## ordered Hf$_{0.5}$Zr$_{0.5}$Ni$_2$ (F$\bar{4}$3m)
r²SCAN results
hafnium 5d density of states at the Fermi energy per eV per hafnium atom: 0.77
zirconium 4d density of states at the Fermi energy per eV per zirconium atom: 0.92
nickel 3d density of states at the Fermi energy per eV per nickel atom: 0.54

## CoPdPt (C2/m)
r²SCAN results
cobalt 3d density of states at the Fermi energy per eV per cobalt atom: 1.06
palladium 4d density of states at the Fermi energy per eV per palladium atom: 0.49
platinum 5d density of states at the Fermi energy per eV per platinum atom: 0.52

## ScRu$_2$Si$_2$ (I4/mmm)
r²SCAN results
scandium 3d density of states at the Fermi energy per eV per scandium atom: 0.77
ruthenium 4d density of states at the Fermi energy per eV per ruthenium atom: 0.50
silicon 3p density of states at the Fermi energy per eV per silicon atom: 0.17

## Ca$_3$Ga$_4$Ge$_6$ (C2/m)
r²SCAN results
calcium 3d density of states at the Fermi energy per eV per calcium atom: 0.064
gallium 4s density of states at the Fermi energy per eV per gallium atom: 0.020
gallium 4p density of states at the Fermi energy per eV per gallium atom: 0.036
germanium 4s density of states at the Fermi energy per eV per germanium atom: 0.020
germanium 4p density of states at the Fermi energy per eV per germanium atom: 0.072

## Sc$_3$Rh (Immm)
r²SCAN results
scandium 3d density of states at the Fermi energy per eV per scandium atom: 0.85
rhodium 4d density of states at the Fermi energy per eV per rhodium atom: 0.23

## Y$_6$RhGa$_2$ (P$\bar{6}$2m)
r²SCAN results
yttrium 4d density of states at the Fermi energy per eV per yttrium atom: 0.43
rhodium 4d density of states at the Fermi energy per eV per rhodium atom: 0.10
gallium 4s density of states at the Fermi energy per eV per gallium atom: 0.007
gallium 4p density of states at the Fermi energy per eV per gallium atom: 0.29

## Sc$_2$PtAl (Pmm2)
r²SCAN results
scandium 3d density of states at the Fermi energy per eV per scandium atom: 0.39
platinum 5d density of states at the Fermi energy per eV per platinum atom: 0.20
aluminum 3p density of states at the Fermi energy per eV per aluminum atom: 0.23

## Ti$_2$Sn$_3$ (Cmce)
r²SCAN results
titanium 3d density of states at the Fermi energy per eV per titanium atom: 0.70
tin 5s density of states at the Fermi energy per eV per tin atom: 0.016
tin 5p density of states at the Fermi energy per eV per tin atom: 0.15

## Sc6As5S (C2/m)
r²SCAN results
scandium 3d density of states at the Fermi energy per eV per scandium atom: 0.30
arsenic 4s density of states at the Fermi energy per eV per arsenic atom: 0.001
arsenic 4p density of states at the Fermi energy per eV per arsenic atom: 0.051
sulfur 3p density of states at the Fermi energy per eV per sulfur atom: 0.032

## Ni3Fe2V(PO4)6 (R3)
r2SCAN+U results
nickel 3d density of states at the Fermi energy per eV per nickel atom: 0.42
iron 3d density of states at the Fermi energy per eV per iron atom: 0.021
vanadium 3d density of states at the Fermi energy per eV per vanadium atom: 0.020
phosphorus 3p density of states at the Fermi energy per eV per phosphorus atom: 0.006
oxygen 2p density of states at the Fermi energy per eV per oxygen atom: 0.21

## Ca$_2$Pt$_4$CuSn$_3$ (P$\bar{4}$m2)
r²SCAN results
calcium 3d density of states at the Fermi energy per eV per calcium atom: 0.31
platinum 5d density of states at the Fermi energy per eV per platinum atom: 0.40
copper 3d density of states at the Fermi energy per eV per copper atom: 0.13
tin 5s density of states at the Fermi energy per eV per tin atom: 0.048
tin 5p density of states at the Fermi energy per eV per tin atom: 0.55

## Y$_3$RuAg$_2$ (P4/mmm)
r²SCAN results
yttrium 4d density of states at the Fermi energy per eV per yttrium atom: 0.70
ruthenium 4d density of states at the Fermi energy per eV per ruthenium atom: 0.35
silver 4d density of states at the Fermi energy per eV per silver atom: 0.066

## ordered Ba$_{0.5}$Sr$_{0.5}$Cu$_5$ (Pmmm)
r²SCAN results
barium 5d density of states at the Fermi energy per eV per barium atom: 0.93
strontium 4d density of states at the Fermi energy per eV per strontium atom: 0.73
copper 3d density of states at the Fermi energy per eV per copper atom: 0.11

## Mg5Cu2Ga5 (C2/m)
r²SCAN results
copper 3d density of states at the Fermi energy per eV per copper atom: 0.088
gallium 4s density of states at the Fermi energy per eV per gallium atom: 0.073
gallium 4p density of states at the Fermi energy per eV per gallium atom: 0.46

## gamma-ZrNiH$_3$
r²SCAN results
zirconium 4d density of states at the Fermi energy per eV per zirconium atom: 0.61
nickel 3d density of states at the Fermi energy per eV per nickel atom: 0.52
hydrogen 1s density of states at the Fermi energy per eV per hydrogen atom: 0.019

## LiPu2Cl8 (C2/m)
r2SCAN+rVV10 results
plutonium 6d density of states at the Fermi energy per eV per plutonium atom: 0.012
plutonium 5f density of states at the Fermi energy per eV per plutonium atom: 2.53
chlorine 3p density of states at the Fermi energy per eV per chlorine atom: 0.063

## Mg$_2$Pt$_9$Bi (P4/mmm)
r²SCAN results
platinum 5d density of states at the Fermi energy per eV per platinum atom: 0.70
bismuth 6s density of states at the Fermi energy per eV per bismuth atom: 0.012
bismuth 6p density of states at the Fermi energy per eV per bismuth atom: 0.14

## YNi$_4$Rh (Cmmm)
r²SCAN results
yttrium 4d density of states at the Fermi energy per eV per yttrium atom: 0.26
nickel 3d density of states at the Fermi energy per eV per nickel atom: 0.82
rhodium 4d density of states at the Fermi energy per eV per rhodium atom: 0.96

## Sc$_{11}$Fe$_4$In$_9$ (Cmmm)
r²SCAN results
scandium 3d density of states at the Fermi energy per eV per scandium atom: 0.54
iron 3d density of states at the Fermi energy per eV per iron atom: 0.55
indium 5s density of states at the Fermi energy per eV per indium atom: 0.010
indium 5p density of states at the Fermi energy per eV per indium atom: 0.21

## YPtSn$_3$ (Cmmm)
r²SCAN results
yttrium 4d density of states at the Fermi energy per eV per yttrium atom: 0.50
platinum 5d density of states at the Fermi energy per eV per platinum atom: 0.14
tin 5s density of states at the Fermi energy per eV per tin atom: 0.045
tin 5p density of states at the Fermi energy per eV per tin atom: 0.16

## ZrNiCuAl (P6$_3$mc)
r²SCAN results
zirconium 4d density of states at the Fermi energy per eV per zirconium atom: 0.87
nickel 3d density of states at the Fermi energy per eV per nickel atom: 0.52
copper 3d density of states at the Fermi energy per eV per copper atom: 0.14
aluminum 3p density of states at the Fermi energy per eV per aluminum atom: 0.37

## Au$_2$Ga (P2$_1$/m)
r²SCAN results
gold 5d density of states at the Fermi energy per eV per gold atom: 0.10
gallium 4s density of states at the Fermi energy per eV per gallium atom: 0.14
gallium 4p density of states at the Fermi energy per eV per gallium atom: 0.36

## Mg$_3$PdCu$_2$ (P$\bar{3}$m1)
r²SCAN results
palladium 4d density of states at the Fermi energy per eV per palladium atom: 0.15
copper 3d density of states at the Fermi energy per eV per copper atom: 0.062

## Sc$_4$Ni$_2$CuGa (R$\bar{3}$m)
r²SCAN results
scandium 3d density of states at the Fermi energy per eV per scandium atom: 0.61
nickel 3d density of states at the Fermi energy per eV per nickel atom: 0.43
copper 3d density of states at the Fermi energy per eV per copper atom: 0.080
gallium 4s density of states at the Fermi energy per eV per gallium atom: 0.032
gallium 4p density of states at the Fermi energy per eV per gallium atom: 0.27

## Au$_4$Zn$_3$Ga (I4/mmm)
r²SCAN results
gold 5d density of states at the Fermi energy per eV per gold atom: 0.056
zinc 3d density of states at the Fermi energy per eV per zinc atom: 0.004
gallium 4s density of states at the Fermi energy per eV per gallium atom: 0.13
gallium 4p density of states at the Fermi energy per eV per gallium atom: 0.30

## Ag2ZnGa6 (C2/m)
r²SCAN results
silver 4d density of states at the Fermi energy per eV per silver atom: 0.041
zinc 3d density of states at the Fermi energy per eV per zinc atom: 0.007
gallium 4s density of states at the Fermi energy per eV per gallium atom: 0.071
gallium 4p density of states at the Fermi energy per eV per gallium atom: 0.23

## AgAu$_4$Sn (C2/m)
r²SCAN results
silver 4d density of states at the Fermi energy per eV per silver atom: 0.060
gold 5d density of states at the Fermi energy per eV per gold atom: 0.081
tin 5s density of states at the Fermi energy per eV per tin atom: 0.13
tin 5p density of states at the Fermi energy per eV per tin atom: 0.48

## Ni$_8$GeSi$_2$ (Immm)
r²SCAN results
nickel 3d density of states at the Fermi energy per eV per nickel atom: 0.45
germanium 4s density of states at the Fermi energy per eV per germanium atom: 0.037
germanium 4p density of states at the Fermi energy per eV per germanium atom: 0.26
silicon 3p density of states at the Fermi energy per eV per silicon atom: 0.18

## YAuAl (Pnma)
r²SCAN results
yttrium 4d density of states at the Fermi energy per eV per yttrium atom: 0.79
gold 5d density of states at the Fermi energy per eV per gold atom: 0.083
aluminum 3p density of states at the Fermi energy per eV per aluminum atom: 0.43

## EuSe2O5 (P-1)
r²SCAN results
europium 5d density of states at the Fermi energy per eV per europium atom: 0.020
europium 4f density of states at the Fermi energy per eV per europium atom: 5.27
selenium 4p density of states at the Fermi energy per eV per selenium atom: 0.026
oxygen 2p density of states at the Fermi energy per eV per oxygen atom: 0.032

## Y$_2$ScCu$_6$ (P6/mmm)
r²SCAN results
yttrium 4d density of states at the Fermi energy per eV per yttrium atom: 0.93
scandium 3d density of states at the Fermi energy per eV per scandium atom: 1.02
copper 3d density of states at the Fermi energy per eV per copper atom: 0.078

## Nb$_2$Ni$_2$Rh (P4/mbm)
r²SCAN results
niobium 4d density of states at the Fermi energy per eV per niobium atom: 0.51
nickel 3d density of states at the Fermi energy per eV per nickel atom: 0.23
rhodium 4d density of states at the Fermi energy per eV per rhodium atom: 0.24